DFT results

[ωB97M-V//ωB97X-D3(BJ)] gaseous InCpMe, name: (cyclopentadienyl)(methyl)indium: In 5s character of the excess-electron orbital in the rearranged anion = 34 %, C 2p character of the excess-electron orbital in the rearranged anion = 30 %, In 5p character of the excess-electron orbital in the rearranged anion = 24 %, C 2s character of the excess-electron orbital in the rearranged anion = 4 %, portion of the attached electron's MO in the rearranged anion not spanned by the occupied free-atom shells = 4 %, RMS orbital radius r_rms of the additional electron in the rearranged negative ion = 2.2 Å